Calculated properties

Formula	Space group	Theory	Result
V5Mn4Pd	P4/mmm	r2SCAN	site moments (Pd) 0.13 μB
Fe3Ni3Al2	Pmmm	r2SCAN	site moments (Al) -0.05 μB
CuMg31O32	P4/mmm	r2SCAN+U	site moments (Cu) 0.72 μB
Sr2CuOsO6	I4/m	r2SCAN+U	site moments (Cu) -0.65 μB; site moments (Os) 0.84 μB
BaCu2MnCl8	C2/m	r2SCAN+U+rVV10	site moments (Cu) -0.54 μB; site moments (Mn) 4.33 μB
AcGaNpO6	P312	r2SCAN+U	site moments (Np) 1.07 μB; site moments (O) -0.05 μB
PdRe2O8	P-3	r2SCAN+rVV10	site moments (Pd) 1.29 μB
double perovskite lanthanum cobalt manganese oxide	P2_1/c	r2SCAN+U	site moments (Co) 2.53 μB; site moments (Mn) 2.76 μB